DFT results

- 4H-carborundum, (0001) biaxial strain, ε = +2.4%: DFT (PBE) strain normal to the (0001) plane -0.434 %
- Bi<sub>2</sub>CdO<sub>4</sub> (I4/mmm), at 4 GPa: DFT (PBE) density of states within about 0.2 eV of the Fermi level 0.068 states/eV per atom
- Co<sub>2</sub>Pd<sub>2</sub>SiGe (P-6m2), at 4 GPa: DFT (PBE) density of states within about 0.2 eV of the Fermi level 0.599 states/eV per atom
- wurtzite aluminium antimonide: B3LYP calculated smallest direct gap 2.083 eV [experiment: AlSb (zincblende, F-43m): smallest direct gap 2.4 eV]
- IrRhCu<sub>6</sub> (P-6m2): vdW-DF-cx density of states within about 0.2 eV of the Fermi level 0.885 states/eV per atom
- PbZrBr<sub>6</sub>, isolated sheet, isotropic in-plane strain of -3%: PET-OMAD-S (machine-learned potential) energy relative to the unstrained cell 4.851 meV/atom, mean in-plane stress, positive in tension -0.478 N/m
- Ru<sub>5</sub>Ir<sub>3</sub>Ag<sub>2</sub> (Cmmm): DFT (PBE) net moment 0.2 μB per atom
- AlBN<sub>2</sub> (P3m1), (0001) biaxial strain, ε = -3%: PET-MAD-S 1.6 (machine-learned potential) volume 8 Å³ per atom